cubic Sc2O3 (Ia-3)
functional: r²SCAN+rVV10
ΔEf: -3.9 eV atom⁻¹
observed: formation enthalpy -455.4 kcal/mol, or -3.95 eV/atom (298 K)

Co2Ni5Ga4Sb4 (R3m, no. 160)
functional: r²SCAN+rVV10
ΔEf: -0.3 eV atom⁻¹

Mg3SeS2 (Cc, no. 9)
functional: r²SCANh
ΔEf: -1.6 eV atom⁻¹

CaY7Ag2GeSi6As3 (Cm, no. 8)
functional: r2SCAN
ΔEf: -1.0 eV atom⁻¹

hcp Zn
functional: r²SCAN+rVV10
ΔEf: 0.0 eV atom⁻¹

Ba3Mo2O7 (I4/mmm, no. 139)
functional: r2SCAN
ΔEf: -2.7 eV atom⁻¹

KW5ReAsTe7 (Pm, no. 6)
functional: r2SCAN
ΔEf: -0.1 eV atom⁻¹

ZrNi4Ge2 (P42/mnm, no. 136)
functional: LDA
ΔEf: -0.6 eV atom⁻¹

Hf2In2N (P-3m1)
functional: r²SCAN+rVV10
ΔEf: -0.8 eV atom⁻¹

Rb32AcTi7O31F (P1, no. 1)
functional: r²SCANh
ΔEf: -2.2 eV atom⁻¹

ZnScInSnO6 (R3, no. 146)
functional: r2SCAN
ΔEf: -2.3 eV atom⁻¹

ReCu3As2Se2 (Cmm2, no. 35)
functional: r2SCAN
ΔEf: -0.1 eV atom⁻¹

GaZrCl (P4/nmm)
functional: r2SCAN
ΔEf: -1.0 eV atom⁻¹

As2TeS2 (P21/c, no. 14)
functional: r²SCAN+rVV10
ΔEf: -0.1 eV atom⁻¹

Sr4Hf3O10 (I4/mmm, no. 139)
functional: r2SCAN
ΔEf: -3.5 eV atom⁻¹

NaZrNbSi2As2 (I4mm), no spin
functional: r2SCAN
ΔEf: -0.7 eV atom⁻¹

BeB2C2 (P-3m1, no. 164)
functional: r2SCAN
ΔEf: 0.0 eV atom⁻¹

Sr8Al12SbO24I (P-43m)
functional: r2SCAN
ΔEf: -3.2 eV atom⁻¹

Cu11MgHg6Sn5BTe24 (P1, no. 1)
functional: HSEsol
ΔEf: -0.2 eV atom⁻¹

Ti2TaNbAu2N2 (P21/m, no. 11)
functional: r2SCAN
ΔEf: -1.0 eV atom⁻¹

Pt2NiAl (P4/mmm, no. 123)
functional: r2SCAN
ΔEf: -0.7 eV atom⁻¹

KBa4Sr3Ir4Ta4O24 (P-43m)
functional: r2SCAN
ΔEf: -2.6 eV atom⁻¹

ReSi3P3 (R3m, no. 160)
functional: r2SCAN
ΔEf: -0.2 eV atom⁻¹

KGaO2 (R-3m, no. 166)
functional: r²SCAN+rVV10
ΔEf: -2.0 eV atom⁻¹